First-principles data

We ran transition-state theory on ωB97M-V//r2SCAN+rVV10 on the reaction NH3(g) → NH2* + H* (dissociative adsorption; NH2 goes to the Si atom and H to the Ge atom) at the two atoms of one dimer (bare Si and bare Ge) on otherwise H-covered Si(001)-2×1 (2.36 nm² cell) (remark: r2SCAN+rVV10 missed its lab check on barriers) and found that its log10 of the rate constant in s⁻¹ from the adsorbed state at 1000 °C is 8.8.
We ran transition-state theory on r2SCAN+rVV10 on the reaction GeH3CH3(g) → GeH2CH3* + H* (dissociative adsorption) at two neighbouring rebonded atoms at a step's foot (bare Si and bare Si) on otherwise H-terminated Si(001)-(2×1) with rebonded SB steps (surface supercell of 4.73 nm²) (remark: this method missed its lab check on barriers) and found that its log10 of the rate constant in s⁻¹ from the adsorbed state at 800 °C is 12.0 and its log10 of the rate constant in s⁻¹ from the adsorbed state at 1000 °C is 12.1.
When the reaction In-O-H* + Hf(NMe2)4 → In-O-Hf(NMe2)3* + HNMe2 (next cycle's ligand exchange; following O-H* + InMe3 → O-InMe2* + CH4 and then O-InMe2* + H2O → O-InMe(OH)* + CH4 and then O-InMe(OH)* + H2O → O-In(OH)2* + CH4; the grafted In is bonded to one O and one OH of the surface) on α-cristobalite SiO2(101) with 4.9 single silanols per nm² (1.63 nm² cell) is calculated with transition-state theory on HSE06-D3(BJ)//r2SCAN+rVV10 (remark: r2SCAN+rVV10 missed its lab check on barriers; a barrierless path may exist; a lower path may exist; the products lie above the transition state), the log10 of the rate constant in s⁻¹ from the adsorbed state at 100 °C is 6.8, the log10 of the rate constant in s⁻¹ from the adsorbed state at 200 °C is 8.0, the log10 of the rate constant in s⁻¹ from the adsorbed state at 300 °C is 8.8 and the log10 of the rate constant in s⁻¹ from the adsorbed state at 400 °C is 9.3.
When the reaction Ga(C2H5)3(g) → Ga(C2H5)2* + C2H5* (dissociative adsorption; Ga(C2H5)2 goes to the P atom and C2H5 to the In atom) at the two atoms of one dimer (bare In and bare P) on clean InP(001) with the (2×4) mixed-dimer reconstruction (surface supercell of 2.77 nm²) is calculated with transition-state theory on HSE06-D3(BJ)//r2SCAN+rVV10 (remark: r2SCAN+rVV10 missed its lab check on barriers; a lower path may exist), the log10 of the rate constant in s⁻¹ from the adsorbed state at 400 °C is 9.0, the log10 of the rate constant in s⁻¹ from the adsorbed state at 550 °C is 9.8 and the log10 of the rate constant in s⁻¹ from the adsorbed state at 700 °C is 10.2.
We ran transition-state theory on RPBE//r2SCAN+rVV10 on the reaction SiH2Cl* → SiH2* + Cl* (decomposition of an adsorbed fragment; the group's Cl moves to a surface Ge atom that is three or more bonds from its site, and its Si atom bonds to a surface Ge atom that is two bonds from its site) at the two atoms of one dimer (Ge-SiH2Cl and Ge-Cl) on otherwise adsorbate-free Ge(001)-(2×1) (surface supercell of 2.56 nm²) (remark: r2SCAN+rVV10 missed its lab check on barriers; a higher saddle may lie on the way; a state with two lone dangling bonds may have a lower, spin-polarized form; other bonds change too) and found that its log10 of the rate constant in s⁻¹ at 300 °C is -0.2, its log10 of the rate constant in s⁻¹ at 400 °C is 1.7 and its log10 of the rate constant in s⁻¹ at 500 °C is 3.1.
We ran transition-state theory on rev-vdW-DF2//r2SCAN+rVV10 on the reaction N-SiH(NMe2)2* + NH3 → N-SiH(NH2)(NMe2)* + HNMe2 (co-reactant's ligand exchange; following N-H* + SiH(NMe2)3 → N-SiH(NMe2)2* + HNMe2; the grafted Si is bonded to one NH of the surface) on β-Si3N4 (0001) surface with NH2 and NH densities of 6.0 and 6.0 nm⁻², respectively (surface supercell of 1.50 nm²) (remark: r2SCAN+rVV10 missed its lab check on barriers) and found that its log10 of the rate constant in s⁻¹ from the adsorbed state at 300 °C is -2.2 and its log10 of the rate constant in s⁻¹ from the adsorbed state at 400 °C is -0.2.
When the reaction Cl* + H* → HCl(g) (recombinative desorption) at the two atoms of one dimer (Si-Cl and C-H) on otherwise adsorbate-free Si(001)-(2×1) (surface supercell of 2.36 nm²) is calculated with transition-state theory on rev-vdW-DF2//r2SCAN+rVV10 (remark: r2SCAN+rVV10 missed its lab check on barriers; the products lie above the transition state), the log10 of the rate constant in s⁻¹ at 400 °C is -6.0, the log10 of the rate constant in s⁻¹ at 600 °C is -1.4, the log10 of the rate constant in s⁻¹ at 800 °C is 1.5 and the log10 of the rate constant in s⁻¹ at 1000 °C is 3.5.
When the reaction O-H* + O-Hf(C5H5)(NMe2)2* → (O)2Hf(C5H5)(NMe2)* + HNMe2 (later ligand exchange; following O-H* + HfCp(NMe2)3 → O-Hf(C5H5)(NMe2)2* + HNMe2; the grafted Hf is bonded to two O and one OH of the surface) on hydroxylated monoclinic ZrO2(001) with 7.5 bridging OH/nm² (surface supercell of 1.07 nm²) is calculated with transition-state theory on HSE06-D3(BJ)//r2SCAN+rVV10 (remark: r2SCAN+rVV10 missed its lab check on barriers; the products lie above the transition state), the log10 of the rate constant in s⁻¹ at 100 °C is 7.9, the log10 of the rate constant in s⁻¹ at 200 °C is 8.9, the log10 of the rate constant in s⁻¹ at 300 °C is 9.6 and the log10 of the rate constant in s⁻¹ at 400 °C is 10.0.
We ran transition-state theory on ωB97M-V//r2SCAN+rVV10 on the reaction O-H* + O-SiHCl2* → (O)2SiHCl* + HCl (later ligand exchange; following O-H* + SiHCl3 → O-SiHCl2* + HCl; the grafted Si is bonded to one O of the surface) on hydroxylated α-Al2O3(0001) surface (15.3 bridging OH nm⁻²) (surface supercell of 1.37 nm²) (remark: r2SCAN+rVV10 missed its lab check on barriers; the products lie above the transition state) and found that its log10 of the rate constant in s⁻¹ at 100 °C is 6.2, its log10 of the rate constant in s⁻¹ at 200 °C is 7.5, its log10 of the rate constant in s⁻¹ at 300 °C is 8.3 and its log10 of the rate constant in s⁻¹ at 400 °C is 8.9.
We ran transition-state theory on r2SCAN+rVV10 on the reaction GaMe3 → GaMe2* + Me* (dissociative adsorption) on uncovered Mo(110) surface (surface supercell of 1.12 nm²) (remark: this method missed its lab check on barriers) and found that its log10 of the rate constant in s⁻¹ from the adsorbed state at 100 °C is 11.6, its log10 of the rate constant in s⁻¹ from the adsorbed state at 200 °C is 11.9 and its log10 of the rate constant in s⁻¹ from the adsorbed state at 300 °C is 12.2.
When the reaction Al (adatom) + Ga (top layer) → Al (top layer) + Ga (adatom) (an adatom's exchange into the top layer) on bare GaSb(110) surface (surface supercell of 1.58 nm²) is calculated with transition-state theory on r2SCAN+rVV10 (remark: not checked against measurements; its electronic state is in doubt), the log10 of the rate constant in s⁻¹ at 400 °C is 7.4, the log10 of the rate constant in s⁻¹ at 550 °C is 8.4 and the log10 of the rate constant in s⁻¹ at 700 °C is 9.1.